DFT results

MACE-MPA-0+D3(BJ) (machine-learned potential) gives MgZn5O6 in P-4m2, no. 115 a mixing energy relative to MgO and ZnO in the Pm-3n structure of -2.458 meV atom⁻¹.